Crystal & Symmetry & Case & Theory & Remark & Result & experimental value \\
\hline
TlCl(001) surface & Fm-3m, #225 & 12.7 Å slab & LDA & - & calculated band-gap energy 2.83 eV & bulk TlCl (Pm-3m): band gap = 3.22 eV (indirect) \\
Zr6Ga2P & P-62m, #189 & - & r²SCAN & - & bulk modulus B0 124 GPa & - \\
In3Se2 & Fdd2 & (100) surface, 6.1 Å film & HSE06 & - & calculated band-gap energy 0.00 eV & - \\
RuNi8(100) surface & I4/mmm, #139 & 11.2 Å slab & PET-OMat-S (machine-learned potential) & - & surface energy σ 2.31 J/m² & - \\
Nb2WCrC2 & P4mm, #99 & neutral C vacancy (next to 1 Cr and 5 Nb), periodic cell with 24 atoms & HISS+SOC & - & density of states within about 0.4 eV of the Fermi energy 0.340 states/eV per atom & - \\
PdGaAl & I4mm, #107 & - & HSE06 & - & density of states within about 0.2 eV of the Fermi energy 0.191 states/eV per atom; Fermi-surface average of vF 12.55 10⁵ m/s & - \\
Na4InBr5(001) surface & I4/m, #87 & 12.2 Å slab & r²SCAN & - & surface energy σ 0.10 J/m² & - \\
MnFeCoNi(100) surface & I-4m2, #119 & 6.9 Å slab & TASK & - & density of states within about 0.2 eV of the Fermi energy 0.864 states/eV per atom; spin polarization near the Fermi level -70.05 %; highest spin moment of any atom 4.083 μB & - \\
La2Rh4AlGe3 & P-4m2 & neutral Al vacancy, 40-atom cell, from the pure elements & r²SCAN & - & defect formation energy 1.66 eV & - \\
InAl2BAs4(11-20) surface & R3m, #160 & 9.8 Å slab & PBEsol & - & IP 4.84 eV & - \\
ZrNb2Mo2(001) surface & Cmcm, #63 & 4.7 Å slab & HSE06 & - & density of states within about 0.2 eV of the Fermi energy 0.866 states/eV per atom & - \\
delafossite ScCuO2 & R-3m, #166 & Ti at the Sc position, 1 out of 13 & r²SCAN+D3(BJ)-ATM & - & net spin magnetic moment per cell 1 μB & - \\
AgCN4H4 & P-1, #2 & neutral H vacancy (site 3 of 4), relative to the pure elements, supercell of 40 atoms & r²SCAN+D3(BJ) & - & defect formation energy 1.89 eV & - \\
GeSiCSn(100) surface & Pmm2, #25 & 12.6 Å slab & r²SCAN+SOC & doubtful: it includes the strain energy of another functional's geometry & surface energy σ 0.71 J/m² & - \\
RbMgCrBr6(11-20) surface & P312, #149 & 13.3 Å slab & optPBE-vdW & - & magnetic moment 0.33 μB per atom & - \\
Co2Ge3Sn & Aem2, #39 & - & PBEsol & - & volume per atom 15.2 Å³/atom & - \\
Hf3VN & Cmcm, #63 & - & HSE06 & - & heat of formation -0.64 eV/atom & - \\
Nb2FeGa3(10-10) surface & P63/mmc, #194 & 13.1 Å slab & HSE06 & - & calculated band-gap energy 0.00 eV & - \\
Ir5Rh(110) surface & Amm2, #38 & 3.5 Å slab & PBEsol & - & surface energy σ 3.02 J/m² & - \\
φ-AgIn2(100) surface & I4/mcm, #140 & 6.8 Å slab & r²SCAN & - & vacuum work function 4.15 eV & - \\
LaYTa2O8 & C2, #5 & Nb at the Ta position (site 1 of 2), 1 out of 4 & LDA & - & calculated max. energy gap near EF 3.750 eV; calculated energy gap between occupied and unoccupied states 3.750 eV & - \\
Mn2Ge & P63/mmc & - & LDA & - & density of states within about 0.4 eV of the Fermi energy 1.020 states/eV per atom; spin polarization near the Fermi level -20.47 %; highest spin moment of any atom 2.388 μB & - \\
LaRu2GeN & Cmcm & - & r²SCAN & - & density of states within about 0.4 eV of the Fermi energy 0.495 states/eV per atom & - \\
chloromagnesite (MgCl2) & - & atomically thin sheet, 1-layer & LDA & - & electron effective mass 0.38 m0 & - \\